First-principles data

Si6CSn3Ge2 (C2) by HSE → enthalpy of mixing ΔH_mix from the C2 end members Si6CGe5 and Si6CSn5 54.65 meV/atom